Simulation summary

Calculations on CdZrSi2O7 (space group C2) (-4.5% uniaxial strain along [100], other dimensions held) with HSE06 yield a mean nearest-neighbour distance of 1.704 Å, a minimum first-shell distance around Cd of 2.176 Å and a largest Cd–ligand distance in the first coordination shell of 2.240 Å.

Calculations on GeHfN₂O (space group Cc, #9) ((001) plane strained biaxially by -1.5%, remaining dimensions unchanged) with HSE06 yield a mean nearest-neighbour distance of 1.808 Å, a minimum first-shell distance around O of 1.744 Å and a largest O–ligand distance in the first coordination shell of 1.913 Å.

With HSE06+D3, we obtain for ZrSn3Se8 (space group P-3m1) (+3.38% shear strain between [11-20] and [0001]) a mean nearest-neighbour distance of 2.695 Å, a minimum first-shell distance around Sn of 2.681 Å and a largest Sn–ligand distance in the first coordination shell of 2.716 Å.

Calculations on D0a NbPt₃ ((100) plane strained biaxially by +1%, remaining dimensions unchanged) with r2SCAN yield a mean nearest-neighbour distance of 2.795 Å, a minimum first-shell distance around Pt of 2.779 Å and a largest Pt–ligand distance in the first coordination shell of 2.878 Å.

With r2SCAN, we obtain for Hg₃STe₂ (space group Imm2, #44) (remark: doubtful) a mean nearest-neighbour distance of 2.666 Å and a unit cell dimension b of 13.56 Å.

With r2SCAN, we obtain for B20 CoSi (space group P213) (+2% uniaxial strain along [111], other dimensions held) a mean nearest-neighbour distance of 2.304 Å, a minimum first-shell distance around Si of 2.297 Å and a largest Si–ligand distance in the first coordination shell of 2.762 Å.

With r2SCAN, we obtain for VPd4Au3 (space group Fmmm) (-3% biaxial strain in the (001) plane, other dimensions held) a mean nearest-neighbour distance of 2.715 Å, a minimum first-shell distance around V of 2.701 Å and a largest V–ligand distance in the first coordination shell of 2.761 Å.

With r2SCAN, we obtain for Au₂Ca₃Mg₂P₄ (space group P3̄m1, #164) (applied [0001]–[11̄00] shear of +2.4%) a mean nearest-neighbour distance of 2.650 Å, a minimum first-shell distance around P of 2.449 Å and a largest P–ligand distance in the first coordination shell of 3.050 Å.

With r2SCAN, we obtain for MnGa4 (space group Im-3m) (+4.5% shear strain between [110] and [001]) (remark: not the ground state) a mean nearest-neighbour distance of 2.392 Å, a minimum first-shell distance around Ga of 2.351 Å and a largest Ga–ligand distance in the first coordination shell of 2.453 Å.

Calculations on Al₅PSb₄ (space group R3m, #160) ((0001) plane strained biaxially by +1.5%, remaining dimensions unchanged) with HSE06 yield a mean nearest-neighbour distance of 2.599 Å, a minimum first-shell distance around Al of 2.384 Å and a largest Al–ligand distance in the first coordination shell of 2.681 Å.

With r2SCAN, we obtain for BaGa₂H₁₀Sr (space group Imm2, #44) (remark: doubtful) a mean nearest-neighbour distance of 1.853 Å.

With r2SCAN, we obtain for Cu₈Pd (space group I4/mmm, #139) ([001] axis strained by +2.4%, remaining dimensions unchanged) a mean nearest-neighbour distance of 2.523 Å, a minimum first-shell distance around Pd of 2.591 Å and a largest Pd–ligand distance in the first coordination shell of 2.623 Å.

Calculations on CoGaMnRu (space group R3m, #160) (at the lattice parameters of MnRuIrGa) with PBEsol (remark: doubtful) yield a mean nearest-neighbour distance of 2.552 Å and a mean Co-site bond distance (CN = 8) of 2.580 Å.

Calculations on Cd₆InSb (space group I4/mmm, #139) (at the lattice parameters of Au₆InSb) with PBEsol yield a mean nearest-neighbour distance of 2.789 Å and a mean Cd-site bond distance (CN = 10) of 2.909 Å.

With r2SCAN, we obtain for Cu₂GeSTe₃Zn (space group Cm, #8) ((001) plane strained biaxially by +2.4%, remaining dimensions unchanged) a mean nearest-neighbour distance of 2.443 Å, a minimum first-shell distance around Cu of 2.310 Å and a largest Cu–ligand distance in the first coordination shell of 2.629 Å.

With HSE06, we obtain for wurtzite-derived β-copper gallium oxide ((010) plane strained biaxially by -2.4%, remaining dimensions unchanged) a mean nearest-neighbour distance of 1.874 Å, a minimum first-shell distance around Cu of 2.013 Å and a largest Cu–ligand distance in the first coordination shell of 2.238 Å.